Calculated properties

LC-ωPBE-D3(BJ)/SMD//B3LYP-D4 gives the cleavage of the Si-H bond of SiH<sub>2</sub>(GeH<sub>3</sub>)-H (a cluster model of SiGe) by OH⁻ with N(CH<sub>3</sub>)<sub>4</sub>⁺ in aqueous solution (3 further explicit waters, etchant at 1 mol/L, its parts already together, an alternative to the lowest path found, associative path) (remark: this method missed its lab check) a Gibbs energy barrier at 25 °C (largest rise from the reactants or any minimum reached first) of 73.3 kJ/mol. ωB97X-D3(BJ) gives the transition structure for formation of RuOClF<sub>3</sub> and Al(CH<sub>3</sub>)<sub>2</sub>F via gas-phase ligand exchange of RuOF<sub>4</sub> with Al(CH<sub>3</sub>)<sub>2</sub>Cl (singlet path, step 1 of 2) a Al-F distance (bond that the reaction forms) of 2.05 Å and a Al-F Mayer bond order (bond that the reaction forms) of 0.24. HSE06-D3(BJ)//r2SCAN+rVV10 gives the ligand transfer F* + HBr → Br* + HF, which hands Br to a top In atom (originally bonded to 3 O and 3 F) on fluorinated (111) facet of bixbyite In<sub>2</sub>O<sub>3</sub> carrying 3.4 F per square nanometre (1.78 nm² cell) (remark: not checked against measurements; the reagent may bind far more strongly at the surface's O) an adsorption energy before reaction (negative if bound) of -0.27 eV. RPBE gives N diffusion along the (21-31) twin boundary in hcp Ru (remark: the same calculation in r2SCAN missed its lab check) an activation energy including any defect formation (along [-12-1-3]) of 0.55 eV, an activation energy including any defect formation (in the plane, perpendicular to [-12-1-3]) of 1.20 eV, an activation energy in the easiest direction minus the bulk's of -0.33 eV and an activation energy in the easiest direction minus the bulk's, plus the segregation energy of -1.91 eV. HSE predicts that an O vacancy near the interface of monoclinic ZrO2(001) on amorphous SiO2 (0.6 Å into the amorphous SiO2 from interface 2, at a site bonded to 1 Si + 1 Zr) (remark: one site in one model) has a net spin moment (charge state -1) of 1 μB, a shortest distance across the vacancy, Si-Zr (charge state -1) of 2.94 Å and a largest Hirshfeld spin of one atom, on Zr (charge state -1) of 0.45 μB. rev-vdW-DF2 gives an ordered monolayer of the sulfonic acid C12H26O3S (R-SO3H → RSO3* + H*, R = dodecyl, H* on a surface anion) on clean α-Al<sub>2</sub>O<sub>3</sub>(1-102) surface (2.74 molecules per nm², 2 per cell) (remark: not checked against measurements) a reaction energy per molecule (from the uncoated surface and the gas, negative if favourable) of -4.17 eV and a reaction energy per area (from the uncoated surface and the gas, negative if favourable) of -11.4 eV/nm². r²SCAN gives a Zn atom (bonded to 4 O; to 5 O without the defect; 2.28 Å from the defect) at an O vacancy (charge +2; the missing O was bonded to 2 Ga and 2 Zn; nearest metals Ga at 1.9 Å, Zn at 2.2 Å, Zn at 2.3 Å, Ga at 3.3 Å and Zn at 3.6 Å) in amorphous gallium-zinc oxide (1:1 Ga:Zn) (remark: such values missed their lab check; a learned potential made the glass; includes a lasting rearrangement of the glass) a quadrupole coupling C_Q of ⁶⁷Zn of 18.3 MHz and a field-gradient asymmetry η of 0.70. DD-PBE0 on HSE06 geometries gives F on O's site next to Zn on Ga's site in beta-Ga2O3 (C2/m) (charge +1, spin 1/2, on the Ga site with 4 O at a mean 1.84 Å and the O site with 3 Ga at a mean 1.91 Å, about C1 symmetry, nucleus: Ga with 4 O at 1.82 to 1.90 Å, 1.9 Å from the atom with the most spin) (remark: the isotropic part lacks core polarization) an isotropic ⁶⁹Ga hyperfine coupling a of -60.7 MHz and an axial ⁶⁹Ga hyperfine coupling b (A∥ = a + 2b) of -0.96 MHz. r2SCAN+rVV10//rev-vdW-DF2 gives the reaction Pt(CH<sub>3</sub>)<sub>2</sub>(cod)* → Pt(CH<sub>3</sub>)<sub>2</sub>* + cod* on Pt(111) (cod: 1,5-cyclooctadiene) (remark: this method puts whole depositions too far uphill) a reaction energy (each species adsorbed separately) of -0.60 eV. ωB97X-D3(BJ) predicts that gaseous S(OtBu)2 (name: bis(tert-butoxo)sulfur) has a S-O distance (center to ligand) of 1.626 Å and a O-S-O angle of 104 degrees. rev-vdW-DF2 predicts that the band of the O-H stretch of weakly hydrogen-bonded OH bonded to Hf and two La (one mode per cell) at the reacting site after the step O-H* + HfCl4 → O-HfCl3* + HCl on hydroxylated hexagonal La<sub>2</sub>O<sub>3</sub>(0001) at a coverage of 10.0 OH per nm² (1.2 nm² cell) (remark: such values missed their lab check in r2SCAN+rVV10; one of several forms of this termination; the product may have lower forms) has a harmonic wavenumber of 3561 cm-1. r²SCAN predicts that an additional O atom in a-Cu<sub>50</sub>Ta<sub>50</sub> (in one cell, at the highest saddle of the easiest endless path, with nearby atoms Ta 1.98, Cu 2.02, Ta 2.06, Ta 2.18, Ta 2.46 Å away, without zero-point energy) (remark: not checked against measurements; for H in metallic glasses such barriers are mostly above the measured ones; a learned potential made the glass) has an activation energy of permeation (per atom, from triplet O2 gas) of -2.05 eV. DD-PBE0 on HSE06 geometries predicts that a Hf<sub>Si</sub>-Si<sub>N</sub> pair in beta-Si<sub>3</sub>N<sub>4</sub> (P6<sub>3</sub>/m) (charge 0, spin 1/2, on the N site with 3 Si at a mean 1.74 Å, about C1 symmetry, nucleus: Si with 1 N at 2.03 Å and 2 Si at 2.34 to 2.35 Å, part of the defect and with the most spin) (remark: the isotropic part lacks core polarization) has an isotropic ²⁹Si hyperfine coupling a of -93.1 MHz and an axial ²⁹Si hyperfine coupling b (A∥ = a + 2b) of -58.0 MHz. r2SCAN+rVV10 gives an unsupported GaN(100) film (NaCl structure, Fm-3m, 8 cation layers) (2×2 cell, with 2 H2O taken up on each face per 36 Å² cell) (remark: the same calculation in HSE06 missed its lab check; it may have no barrier to the lower form; sensitive to the arrangement of H; only metastable; the k-mesh can miss a band edge) an ionisation energy (from the bulk band edge, mean of both faces) of 1.50 eV. r²SCAN predicts that a Ga atom (bonded to 5 O; 3.35 Å from the defect) at an O vacancy (charge +2; the missing O was bonded to 3 In; nearest metals In at 2.3 Å, In at 2.6 Å, Ga at 2.9 Å, In at 3.3 Å and Ga at 3.4 Å) in amorphous indium-gallium oxide (2:1 In:Ga) (remark: not checked against measurements; a learned potential made the glass; without the cell's charged background, about 0.2 eV higher per unit of positive charge; with the core hole its sign may differ) has an initial-state Ga 1s binding-energy shift (relative to its element's mean in the defect-free film) of 0.13 eV and an initial-state Ga 1s binding-energy shift (relative to the same atom without the defect) of 0.07 eV. PW6B95-D3(BJ)//ωB97X-D3(BJ) predicts that the protonolysis reaction Si(CH<sub>3</sub>)(NH<sub>2</sub>)<sub>3</sub>(g) + NH<sub>3</sub>(g) → Si(NH<sub>2</sub>)<sub>4</sub>(g) + CH<sub>4</sub>(g) has a reaction enthalpy at 298 K of -74.1 kJ/mol.